A neutral Zn vacancy in Na2ZnS2 [Ibam] (30-atom cell, from the pure elements) was studied in r²SCAN (remark: doubtful: it includes the strain energy of another functional's geometry), where its defect formation energy equals 4.05 eV.

Within PBE+D4, a neutral V_In center (site 2 of 2) in In2GaAlSb4 [P3m1] (32-atom cell, from the pure elements) (remark: doubtful: the cell isn't fully relaxed) is found to have a defect formation energy of 1.74 eV.

A neutral Y vacancy in YNbO4 [P2/c] (24-atom cell, from the pure elements) was studied in PBEsol, where its defect formation energy equals 14.77 eV.

Within PET-OMat-S+D3(BJ) (machine-learned potential), a neutral V_W center (site 2 of 4) in W4SSe7 [P3m1] (36-atom cell, from the pure elements) is found to have a defect formation energy of 4.28 eV.

A neutral Cd interstitial in Cd3MgS2Se2 [Cmm2] (32-atom cell, from the pure elements) was studied in r²SCAN, where its defect formation energy equals 2.78 eV.

Within MACE-MPA-0 (machine-learned potential), a neutral V_Cd center in wurtzite CdTe (36-atom cell, Te-rich) is found to have a defect formation energy of 0.42 eV.

Within LDA, a neutral Si vacancy in 2H-SiC [P63mc] (36-atom cell, C-rich) (remark: doubtful: it includes the strain energy of another functional's geometry) is found to have a defect formation energy of 7.62 eV.

Within WC, a neutral Cu-on-Pd antisite in PdCu7 [Pmmm] (32-atom cell, Pd-rich) (remark: doubtful: it includes the strain energy of another functional's geometry) is found to have a defect formation energy of 0.11 eV.

A neutral V_Te center (site 4 of 4) in MoSeTe [Cm] (24-atom cell, from the pure elements) was studied in LDA (remark: doubtful: it includes the strain energy of another functional's geometry), where its defect formation energy equals 3.14 eV.

A neutral Nb-on-Hf antisite in HfNb3Al2C2 [P3m1] (32-atom cell, from the pure elements) was studied in r²SCAN, where its defect formation energy equals 0.36 eV.

Within PBEsol, a neutral V_Mg center (site 3 of 4) in MgS [P63mc] (64-atom cell, S-rich) is found to have a defect formation energy of 3.17 eV.

A neutral O vacancy (site 4 of 4) in GeHf3O8 [C2] (24-atom cell, from the pure elements) was studied in PBEsol, where its defect formation energy equals 4.16 eV.

A neutral V_Te center (next to 3 Mo) in WMoTe4 [P-6m2] (24-atom cell, from the pure elements) was studied in PET-OMat-S (machine-learned potential) (remark: doubtful: it includes the strain energy of another functional's geometry), where its defect formation energy equals 2.70 eV.

A neutral V_Al center (next to 1 Al and 3 S) in Al2SeS [Pmn21] (32-atom cell, from the pure elements) was studied in PBEsol+D3(BJ) (remark: doubtful: it includes the strain energy of another functional's geometry), where its defect formation energy equals 3.14 eV.

A neutral V_Ti center (site 1 of 2) in BaSrTi2O6 [R3m] (30-atom cell, from the pure elements) was studied in PBEsol, where its defect formation energy equals 15.06 eV.

Within MACE-MPA-0 (machine-learned potential), a neutral V_B center in BP [I-4m2] (under +1.5% of biaxial strain in the (001) plane, 32-atom cell, B-rich) is found to have a defect formation energy of 2.36 eV.

A neutral As_In center in InGa5P5As [P3m1] (48-atom cell, from the pure elements) was studied in PBE+D3(BJ) (remark: doubtful: it includes the strain energy of another functional's geometry), where its defect formation energy equals 1.69 eV.

Within MACE-MPA-0 (machine-learned potential), a neutral V_S center in defect chalcopyrite ZnGa2S4 (35-atom cell, from the pure elements) is found to have a defect formation energy of 2.76 eV.

Within rev-vdW-DF2, a neutral V_Te center (site 3 of 3) in WMoSeTe3 [P3m1] (24-atom cell, from the pure elements) is found to have a defect formation energy of 2.48 eV.

Within PBE+D3(BJ), a neutral W interstitial in W4S5Se3 [Pm] (24-atom cell, from the pure elements) is found to have a defect formation energy of 4.01 eV.

A neutral Li_i center in ScInSiGeO7 [P1] (33-atom cell, from the pure elements) was studied in LDA (remark: doubtful: it includes the strain energy of another functional's geometry), where its defect formation energy equals -0.97 eV.

Within LDA, a neutral V-on-Ir antisite in A15 V3Ir [Pm-3n] (32-atom cell, V-rich) (remark: doubtful: it includes the strain energy of another functional's geometry) is found to have a defect formation energy of -0.24 eV.

Within PET-MAD-S 1.6 (machine-learned potential), a neutral As-on-Zn antisite in RbZn4As3 [P4/mmm] (32-atom cell, from the pure elements) is found to have a defect formation energy of 1.97 eV.

A neutral Ag-on-In antisite in L12 Ag3In [Pm-3m] (32-atom cell, In-rich) was studied in LAK (remark: doubtful: it includes the strain energy of another functional's geometry), where its defect formation energy equals -0.81 eV.

A neutral V_Cu center in RuCuAl4 [P4/mmm] (24-atom cell, from the pure elements) was studied in PBEsol, where its defect formation energy equals 1.19 eV.

A neutral V_P center (site 1 of 5) in In2GaAl2P5 [Cm] (30-atom cell, from the pure elements) was studied in r²SCAN, where its defect formation energy equals 2.75 eV.

Within LDA, a neutral Se_S center (site 2 of 3) in WMoS3Se [P3m1] (24-atom cell, from the pure elements) (remark: doubtful: it includes the strain energy of another functional's geometry) is found to have a defect formation energy of 0.49 eV.

A neutral V_Cl center in Cs2CoNiCl6 [P-3m1] (30-atom cell, from the pure elements) was studied in r²SCAN (remark: doubtful: it includes the strain energy of another functional's geometry), where its defect formation energy equals 2.70 eV.

Within LDA, a neutral V_Mo center (next to 6 Se) in Mo2SSe3 [P3m1] (24-atom cell, from the pure elements) (remark: doubtful: it includes the strain energy of another functional's geometry) is found to have a defect formation energy of 5.15 eV.

Within rev-vdW-DF2, a neutral Mo_Se center in MoSSe [P-6m2] (24-atom cell, from the pure elements) is found to have a defect formation energy of 4.73 eV.

A neutral Cu vacancy in L12 AuCu3 [Pm-3m] (32-atom cell, Cu-rich) was studied in MACE-MPA-0 (machine-learned potential), where its defect formation energy equals 0.75 eV.

A neutral Li interstitial in 2H-SnS2 [P-3m1] (27-atom cell, S-rich) was studied in r²SCAN+D3(BJ), where its defect formation energy equals -1.70 eV.